Computed values

SrPbCuO₃ (space group C2/c) by revTPSS (remark: doubtful: it includes the strain energy of another functional's geometry) => alloy formation enthalpy from the Immm parent compounds Sr₂CuO₃ and Pb₂CuO₃ -17.81 meV/atom